Simulation summary

Compound, Symmetry, System, Theory, Result
O2 Si1, -, "O primary knock-on atom (PKA), α-quartz structure, bonded to 2 Si, 180-atom cell at 0 K, kicked along [-0.78 1 -0.22 -0.16], 89° from pointing at a bonded neighbour, on a line that passes 0.8 Å from the O atom 3.5 Å ahead", r2SCAN molecular dynamics, greatest kinetic energy of any other atom (after a recoil of 11.9 eV) 2.1 eV; greatest kinetic energy of any other atom (after a recoil of 13.1 eV) 0.4 eV; greatest kinetic energy of any other atom (after a recoil of 14.3 eV) 1.4 eV
cubic Ge1 Si1, F4̄3m, "Ge primary knock-on atom (PKA), bonded to 4 Si, 144-atom cell at 0 K, kicked along [0.75 0.4 1], 54° from pointing at a bonded neighbour, on a line that passes 1.3 Å from the Ge atom 3.7 Å ahead", r2SCAN molecular dynamics, greatest kinetic energy of any other atom (after a recoil of 6.91 eV) 1.4 eV; greatest kinetic energy of any other atom (after a recoil of 8.29 eV) 2.1 eV; greatest kinetic energy of any other atom (after a recoil of 9.95 eV) 2.9 eV; greatest kinetic energy of any other atom (after a recoil of 11.9 eV) 1.5 eV; greatest kinetic energy of any other atom (after a recoil of 14.3 eV) 1.4 eV; greatest kinetic energy of any other atom (after a recoil of 17.2 eV) 1.4 eV
Si3N4, -, "recoiling Si atom, β-Si3N4 structure, bonded to 4 N, 182-atom cell at 0 K, kicked along [-0.9 -0.1 1 -0.09], 56° from pointing at a bonded neighbour, on a line that passes 1.3 Å from the N atom 3.0 Å ahead", r2SCAN molecular dynamics, greatest kinetic energy of any other atom (after a recoil of 88.7 eV) 5.0 eV
cubic Mg1 O1, Fm3̄m, "O primary knock-on atom (PKA), bonded to 6 Mg, 184-atom cell at 0 K, kicked about 3° off [211], 33° from pointing at a bonded neighbour, on a line that passes 1.1 Å from the Mg atom 1.8 Å ahead", r2SCAN molecular dynamics, greatest kinetic energy of any other atom (after a recoil of 11.9 eV) 2.2 eV; greatest kinetic energy of any other atom (after a recoil of 17.2 eV) 3.1 eV; greatest kinetic energy of any other atom (after a recoil of 20.6 eV) 3.5 eV; greatest kinetic energy of any other atom (after a recoil of 24.8 eV) 4.0 eV; greatest kinetic energy of any other atom (after a recoil of 29.7 eV) 5.1 eV; greatest kinetic energy of any other atom (after a recoil of 35.7 eV) 10.8 eV